First-principles data

Compound  Space group  System  Method  Remark  Result
GeSi3  P-4m2  Cu on Si's site, an ordered alloy, on the 2g site with 2 Si + 2 Ge neighbours at a mean 2.38 Å  HSE06  less sure for a partly filled d or f shell; a charge may not be stable; this method missed its lab check  charge-state transition level (-/2-) referenced to the VBM 0.83 eV; charge-state transition level (-/2-) under the CBM 0.10 eV
clean Ru(0001)  -  reaction Ru(acac)2(CO)2 → Ru(acac)2(CO)* + CO* (Ru(acac)2(CO)2 = bis(acetylacetonato)dicarbonylruthenium), 1.57 nm² cell  RPBE//r²SCAN+rVV10  r2SCAN+rVV10 missed its lab check on barriers; the adsorbed molecule has a nearly broken bond  Ea from the adsorbed state 0.42 eV
α-cristobalite SiO2(101) surface with 4.9 NH2/nm²  -  band of the twist of NH2 bonded to Hf and Si (the higher in wavenumber of 2 such; one mode per cell) at the reacting site after the step N-H* + HfCl4 → N-HfCl3* + HCl, 1.6 nm² cell  rev-vdW-DF2  such values missed their lab check in r2SCAN+rVV10; one of several forms of this termination; the product may have lower forms  harmonic wavenumber 1004 cm⁻¹
gaseous V(tBu)4  -  -  PBE0-D3(BJ)  -  R(V-C), central atom-ligand 2.085 angstrom; IAO atomic charge at the V center 1.22 e; QTAIM charge on the central V 1.64 e